Simulation summary

Ta2CTe2 [P-3c1] / rev-vdW-DF2 / ρ: 10.29 g/cm³ / energy relative to the most stable decomposition products: 12 meV/atom / N(EF): 0.21 per eV per atom
Mo7(PO4)6 [P-1] / r²SCAN+U / ρ: 4.49 g/cm³ / energy relative to the most stable decomposition products: 65 meV/atom
SnNiLi [P63/mmc] / r2SCAN meta-GGA / ρ: 6.74 g/cm³ / energy relative to the most stable decomposition products: 24 meV/atom / cohesive energy: 3.46 eV atom⁻¹ / N(EF): 0.36 per eV per atom
RuBi14O24 [I-4] / r2SCAN meta-GGA / ρ: 8.46 g/cm³ / energy relative to the most stable decomposition products: 17 meV/atom / cohesive energy: 3.97 eV atom⁻¹